Simulation summary

a-SiO$_{2}$ with 4.1 OH/nm², etch step (*O)2SiF2 + H2O(g) → (*O)SiF2(OH) + *OH (H2O breaking the Si-O back bond; once the site has reacted with 1 HF), initial Si site coordination: 2 F at 1.57/1.57 Å + 2 O at 1.61/1.61 Å, A$_{cell}$ = 1.45 nm² / r2SCAN+rVV10 (remark: one patch of a glass that a learned potential made; one site of one small amorphous model; the surface is metastable, as it has a lower form) / transition-state Bader charge of the reacting Si atom 3.37 e / transition-state Bader charge of the reacting H atom 0.65 e